Calculated properties

We ran GGA-PBEsol on a film, in (110) orientation, of Hf-Pt-Au compound HfPt2Au (about 12 Å thick, with Cu for the outermost Au) and found that its mean density of states in a window of roughly ±0.2 eV centred on E_F is 0.368 states/eV per atom.
When the (100) facet of lutetium cobalt hydride LuCoH3 (Cmcm) (5.3 Å film) is calculated with r²SCAN, the mean density of states in a window of roughly ±0.2 eV centred on E_F is 0.189 states/eV per atom and the largest local spin magnetic moment μ_spin is 1.332 μ_B.
We ran r2SCAN+rVV10 on the (11-20) surface of LaCrAs2 (R-3m) (6.0 Å film) and found that its mean density of states in a window of roughly ±0.2 eV centred on E_F is 0.508 states/eV per atom, its spin polarization around the Fermi energy is 55.84 % and its largest local spin magnetic moment μ_spin is 3.496 μ_B.
We ran r2SCAN+D3(BJ)-ATM on the tin phosphide Sn3P4 (R-3m) and found that its mean density of states in a window of roughly ±0.2 eV centred on E_F is 0.205 states/eV per atom.
We ran HISS on the (110) facet of Zr-Sn compound Zr8Sn (I4/mmm) (20.4 Å film) and found that its mean density of states in a window of roughly ±0.2 eV centred on E_F is 1.108 states/eV per atom.
When the (100) facet of titanium molybdenum silicide Ti2Mo3Si3 (Ibam) (9.6 Å film) is calculated with HSE06, the mean density of states in a window of roughly ±0.2 eV centred on E_F is 0.502 states/eV per atom.
When the Mg-Ag-Ga compound Mg4AgGa5 (P4/mmm) is calculated with HSE06 (remark: doubtful), the mean density of states in a window of roughly ±0.2 eV centred on E_F is 0.270 states/eV per atom.
We ran HSEsol on a film, in (100) orientation, of Au-Ag compound Au2Ag3 (about 10 Å thick, with Zn for the outermost Ag) and found that its mean density of states in a window of roughly ±0.2 eV centred on E_F is 0.297 states/eV per atom.
When the (11-20) facet of lanthanum iridium germanide LaIrGe (P6_3/mmc) (4.3 Å film) is calculated with r2SCAN+SOC (remark: doubtful), the mean density of states in a window of roughly ±0.2 eV centred on E_F is 0.502 states/eV per atom.
When the (100) surface of Ag7Cu2 (P-1) (19.2 Å film) is calculated with HISS (remark: doubtful: a label or description may not fit the structure that was computed), the mean density of states in a window of roughly ±0.2 eV centred on E_F is 0.211 states/eV per atom.
We ran GGA-PBEsol on the (101) facet of Mg-Ni-Cu compound Mg4NiCu (P4/mcc) (4.0 Å film) (remark: doubtful) and found that its mean density of states in a window of roughly ±0.2 eV centred on E_F is 0.537 states/eV per atom.
We ran LDA on a film, in (110) orientation, of niobium palladium arsenide Nb5Pd4As4 (about 7 Å thick, with Au for the outermost Pd) and found that its mean density of states in a window of roughly ±0.2 eV centred on E_F is 0.661 states/eV per atom.
When the (11-20) facet of Ti-Ta-Mo compound TiTa2Mo6 (P-31m) (7.7 Å film) is calculated with BEEF-vdW, the mean density of states in a window of roughly ±0.2 eV centred on E_F is 0.926 states/eV per atom.
When the samarium cobalt boride SmCo2B2 (I4/mmm) is calculated with r²SCAN, the mean density of states in a window of roughly ±0.2 eV centred on E_F is 1.289 states/eV per atom, the spin polarization around the Fermi energy is 72.50 % and the largest local spin magnetic moment μ_spin is 5.489 μ_B.
When a film, in (110) orientation, of Ca-Sc-Au compound CaScAu4 (about 10 Å thick, with Ag for the outermost Au) is calculated with TM, the mean density of states in a window of roughly ±0.2 eV centred on E_F is 0.614 states/eV per atom.
When the cesium silver bismuth chloride CsAgBiCl6 (C2) is calculated with r²SCAN (remark: doubtful: the average over energy may be far from the value at the Fermi level itself, and can even change the other way), the mean density of states in a window of roughly ±0.2 eV centred on E_F is 0.605 states/eV per atom.